Computed values

| formula | space group | system | functional | remark | result |
|---|---|---|---|---|---|
| Sc6Zr2Ag | - | (10-10) film, about 15 Å thick (on the ordered crystal's own axes) | HSEsol | - | density of states within about 0.2 eV of the Fermi level 1.094 states/eV per atom |
| V2MoSi | Ama2 | neutral Si vacancy, 32-atom cell | SCAN+rVV10 | - | density of states within about 0.4 eV of the Fermi level 0.876 states/eV per atom |
| ordered InSe0.5S0.5 | - | 2D form | vdW-DF-C09 | doubtful: the cell and its end members may not have kept one structure | energy of mixing from InSe and InS as such sheets 2.044 meV/atom |
| LiTl2FeF6 | Fm-3m | neutral He interstitial, 30-atom cell | HSE06 | - | theoretical widest gap near the Fermi level 3.625 eV; theoretical gap between filled and empty levels 3.625 eV; net spin moment of the cell 15 μB; largest spin moment on one atom 4.263 μB |